Simulation summary

## GaZrSbO6 (P42nm)
r²SCAN results
largest longitudinal piezoelectric stress constant: 0.40 C/m2
highest longitudinal piezoelectric charge constant d: 1.8 pC/N
maximum shear piezoelectric coefficient d: 4.1 pC/N
hydrostatic charge coefficient dh (absolute value): 0.9 pC/N
maximum longitudinal g coefficient: 11.3 mV m/N
highest electromechanical coupling constant K² (thickness mode): 0.3 %